First-principles data

Formula & Case & Theory & Remark & Core-level Hf 4f7/2 binding energy (from the vacuum level of the adsorbate-free surface, calibrated to one measured line) [eV] \\
\hline
amorphous HfO2 with 6.7 OH per nm² & surface Hf atom (bonded to 6 O, and to I of the adsorbate; 3.2 Å below the adsorbate-free surface's top heavy atom) beside reacted SiI4 (split into I3Si (on O) and I (on Hf)), coverage 0.84 per nm² & PBEsol ΔSCF on r2SCAN+rVV10 geometries & its lab check passed, but had no case like this; one small patch, and a learned potential made the glass; its calibration, in a metal, may not carry over; other products may be lower; less sure for a transition metal in a compound & 20.46 \\